Simulation summary

Hf(HN(CH3)2)(N(CH3)2)2Cp(NH) adsorbed on Hf/N-terminated HfN(100) | rev-vdW-DF2 (remark: some starts fell apart, so it may be short-lived) | total net Bader charge summed over the adsorbate atoms: -1.13 e | work function shift on adsorption at 1 adsorbate per 1.54 nm²: -0.52 eV | upper end of the adsorbate's harmonic vibrational spectrum: 3439 cm^-1
zinc-blende Si0.5Ge0.5, vanadium in an interstitial position, an ordered alloy, charge +2, spin 3/2, about Td symmetry, nucleus: Si with 4 Ge at 2.40 Å, 6.07 Å from the atom with the most spin, mean of 12 alike | r²SCAN on HSE06 geometries | net spin within the atom's Voronoi cell: 0.005 electrons
hydroxylated anatase TiO2(001), with 4.7 terminal OH per nm², C atom (in C8H19O3Ti; bonded to O and 3 C; one of 2 alike) of the adsorbed product of the step O-Ti(OtBu)3* + H2O → O-Ti(OH)(OtBu)2* + tBuOH (earlier: Ti(OtBu)4 binds at O-H and loses OtBu as tBuOH), coverage 0.78 per nm² | HSE06 ΔSCF on r²SCAN+rVV10 geometries (remark: not checked against measurements; the real surface's full reconstruction is left out; the product may have lower forms) | core-level C 1s binding-energy shift (relative to C bonded to O and 3 C in gaseous Ti(OtBu)4): 0.18 eV
reaction Al(CH3)* → Al* + CH3* on Al-terminated D023-ZrAl3(110) | optB88-vdW//rev-vdW-DF2 (remark: this method puts whole depositions too far uphill) | energy change of the surface reaction, each species adsorbed on its own: 0.11 eV
monoclinic ZrO2 (space group No. 14), Rh_Zr center, charge +1, spin 1, about C1 symmetry, nucleus: O with 1 Rh at 1.91 Å and 2 Zr at 2.13 to 2.14 Å, 1.91 Å from the atom with the most spin, mean of 2 alike | DFT-HSE06 | p contribution to the site's PAW-sphere spin magnetisation: 0.066 electrons
unsupported 6-cation-layer Hf0.5Zr0.5O2 (-111) slab cleaved from the monoclinic P21/c phase, Hf and Zr in alternate planes, bare, doped with 1 Ta for Hf and 1 N for O per 44 Å² cell, dopants in the second cation layer | one-shot HSE06 on r²SCAN+rVV10 orbitals and geometries (remark: not checked against measurements) | Ta solution energy with monoclinic TaON as source and monoclinic HfO2 as sink: 0.300 eV per Ta
ZnO (zinc oxide), S_O center, charge +1, spin 1/2, about C1 symmetry, nucleus: O with 4 Zn at 1.94 to 2.00 Å, 3.27 Å from the atom with the most spin, mean of 2 alike | PBEsol on HSE06 geometries (remark: this charge is never the stable one; not fully relaxed; probably depends on the cell's size; sensitive to the k-mesh) | isotropic ¹⁷O hyperfine constant A_iso: -2.26 MHz | electron–nuclear dipolar coupling constant T for ¹⁷O (A∥ = A_iso + 2T): -5.85 MHz | ¹⁷O quadrupole coupling constant: 0.28 MHz | net spin within the atom's Voronoi cell: 0.037 electrons
second intermediate in the aqueous oxidation of the Si-Ge bond of SiH(OH)2-GeH3 (a cluster model of SiGe) by H2O2 with F⁻, 3 further explicit waters, etchant at 1 mol/L, its parts already together, multistep oxidation; at this point: with the bond broken and a new group on the center | ωB97M-V/SMD//B3LYP-D4 | IAO net charge q(Si) of the central atom: 1.74 e | IAO charge on the leaving Ge: -0.35 e | Wiberg bond index of the newly formed Si–F bond: 0.60
cubic AlAs (aluminum arsenide) (space group No. 216), Si_As substitutional defect at a 90° Shockley partial with Al core, Burgers vector 1/6⟨112⟩, line along ⟨110⟩, glide plane (111), core structure: glide set, with the double-period reconstruction, one defect per 16.1 Å of line | HSE06 on r²SCAN geometries (remark: the same calculation in r2SCAN missed its lab check in Si; includes the potential of a charged line, which depends on the cell) | binding energy to the dislocation (positive = attractive) at a Fermi level 0.94 eV above the VBM: 1.01 eV | binding energy to the dislocation (positive = attractive) at a Fermi level 1.68 eV above the VBM: 0.07 eV
amorphous In-Zn oxide (In:Zn = 1:3), Zn atom (bonded to 4 O; 3.38 Å from the defect) (the lower in coupling of 2 such) at interstitial H (charge -1; as H on metal; nearest metals Zn at 1.7 Å, Zn at 1.8 Å, Zn at 2.4 Å, Zn at 3.0 Å and Zn at 3.3 Å) | DFT-r2SCAN (remark: such values missed their lab check; a learned potential made the glass; it may ionize in a larger cell; usually not the lowest form at this charge) | C_Q (e²qQ/h) of ⁶⁷Zn: 28.4 MHz | asymmetry η_Q of the quadrupole coupling tensor: 0.62
rutile SnO2 (space group P42/mnm), Ga on Sn's site next to Ta on Sn's site, charge +1, spin 1/2, about Cs symmetry, nucleus: O with 1 Ga at 2.16 Å and 2 Sn at 2.19 to 2.21 Å, with the most spin | r²SCAN on HSE06 geometries (remark: in a test radical the isotropic part was over 25% off the all-electron value) | isotropic ¹⁷O hyperfine constant A_iso: -84.9 MHz | electron–nuclear dipolar coupling constant T for ¹⁷O (A∥ = A_iso + 2T): -106 MHz
theta-Al2O3, H_i-Mg_Al, charge 0, C1 symmetry, local vibrational mode: the 2nd highest of 2, a bend or wag of H across its bond to O | RPBE at r²SCAN's lattice | mode frequency (harmonic): 1242 cm^-1
β-Si3N4 (space group P63/m), Mg on Si's site next to interstitial O, charge -1, spin 1/2, about Cs symmetry, nucleus: N with 2 Si at 1.64 to 1.65 Å and 1 Mg at 1.91 Å, 3.89 Å from the atom with the most spin | DD-PBE0 on HSE06 geometries | a_iso(¹⁴N): 2.05 MHz | ¹⁴N dipolar HFCC A_dip (A∥ = A_iso + 2A_dip): 0.68 MHz | ¹⁴N nuclear quadrupole coupling constant: 1.61 MHz | net spin within the atom's Voronoi cell: 0.011 electrons
trigonal intermetallic Ni2Al3 (space group No. 164), F_i center, most stable site, F next to 2 Al, host Ni displaced off the lattice sites, F taken from HF with release of H2 | r²SCAN+rVV10 on rescaled r²SCAN geometries (remark: not checked against measurements) | solution energy without ZPE correction: 0.14 eV | solution energy with zero-point vibrational energy (ZPVE) evaluated at the r2SCAN level: 0.08 eV
a-InGaZnO (In:Ga:Zn = 3:1:1), In atom (bonded to 4 O and 1 H; to 6 O without the defect; 1.86 Å from the defect) at interstitial H (charge -1; as H on metal; nearest metals Zn at 1.6 Å, In at 1.9 Å, In at 3.0 Å, In at 3.4 Å and In at 3.5 Å) | DFT-r2SCAN (remark: not checked against measurements; a learned potential made the glass; usually not the lowest form at this charge; without the cell's charged background, about 0.2 eV higher per unit of positive charge; with the core hole its sign may differ) | initial-state contribution to the In 1s binding energy shift from the average over In atoms in the defect-free film: 0.40 eV | In 1s binding energy shift in the initial-state approximation, relative to the same atom without the defect: 0.07 eV
non-passivated (11-20) surface of 4H-SiC, surface C atom (bonded to 3 Si, and to C of the adsorbate; 0.1 Å above the adsorbate-free surface's top heavy atom) beside intact adsorbed aniline, coverage 0.93 per nm² | r²SCAN on r²SCAN+rVV10 geometries | net Bader charge of the carbon atom in the ground state: -2.04 e | C Bader charge (core-hole state, incl. hole charge): -1.96 e
cubic SrTiO3 (Pm-3m) with F on 4.17% of the O sites (2.1×10²¹ cm⁻³), periodic array of neutral dopants, at the undoped r2SCAN lattice, no spin-orbit coupling | TASK on r²SCAN geometries (remark: the same calculation in HSE06 missed its lab check; forms that distort the whole host were lower) | Fermi energy E_F above the valence-band maximum (VBM): 3.157 eV | electron optical effective mass: 0.898 m_e | bare plasma frequency ω_p: 1.79 eV
O* on Pd(111), the most weakly bound atom of an adsorbed layer of 10.1 O atoms/nm² (6 per cell), with the others left on the surface, most stable site | rev-vdW-DF2 | vertical position of O above the clean surface's outermost atoms: 1.19 Å | distance between O and the closest Pd atom: 2.00 Å | r(O···O) to the closest other O in the layer: 2.76 Å | Bader charge on O: -0.59 e
interstitial H in amorphous In-Ge-O with an In/Ge atomic ratio of 5/1 | DD-PBE0 (remark: a learned potential made the glass; not checked against measurements) | intersite standard deviation of the (+1/-1) level position (hydride centres only in the -1 state): 0.19 eV
HCHO* dissociation to HCO* + H* on F/Rh(111) with 11.9 F atoms/nm², 1.01 nm² cell | harmonic transition-state theory on r²SCAN+rVV10//rev-vdW-DF2 (remark: the same calculation in rev-vdW-DF2 missed its lab check on clean surfaces' barriers; an adsorbed state may be short-lived; the barrier may be too high, as the path starts above the reactants' lowest state; only an estimate, as no saddle converged; the slab's lower magnetic state isn't used) | log₁₀(k_−1/s⁻¹), reverse step, per site with θ = 1 for each reacting adsorbate, T = 300 °C: 11.8
HF/Si(100) at a coverage of 6.8 HF per nm² (starting from the clean p(2×2) buckled-dimer surface), recoil ejection of F from the surface, kick along the outward normal to the F atom, which has 1 F-Si bond to the surface and is outermost, 1.18 nm² cell at 0 K, one trajectory after a recoil of 7.334 eV, the departing fragment being the kicked atoms with any ligands that hung on them, less any that have broken away | r²SCAN molecular dynamics | peak binding force on the escaping fragment: 4.47 eV/Å | height of the departing fragment above its starting position at the greatest restoring force: 0.53 Å
NH2 adsorbed on Al/Ru-terminated RuAl(110), 1.01 nm² cell | rev-vdW-DF2 (remark: lies above a mixture of thinner and denser layers in rev-vdW-DF2) | eΦ at an adsorbate coverage of 12.8 per nm²: 2.54 eV | average net Bader charge on each adsorbate at 12.8 nm^-2: -0.56 e
an O vacancy with added OH near the interface of Si4O5N2 on Si(001), 0.3 Å into the amorphous Si4O5N2 from interface 1 | DFT-HSE06 (remark: one site in one model; a lower structure may be missing; a nearby site is lower; a lower state of another sort isn't counted; its depth differs with its charge; not checked against measurements) | binding energy (bound if positive) w.r.t. the free OH radical, p-type limit with E_F at the VBM of Si: 3.59 eV
magnesium and zirconium co-doped GaN, hexagonal BN-like polymorph with planarity enforced, 16.7% and 16.7% of cation sites respectively, clamped to the wurtzite phase's (0001) plane at +2% biaxial strain, one quasi-random Ga32Mg8Zr8N48 cell | DFT-PBEsol (remark: not checked against measurements) | lattice parameter a: 3.355 Å | unit-cell parameter c: 4.748 Å